PBEsol predicts that the neutral Bi vacancy in rocksalt yttrium bismuthide (supercell of 32 atoms) has a density of states within about 0.4 eV of the Fermi level of 0.274 states/eV per atom.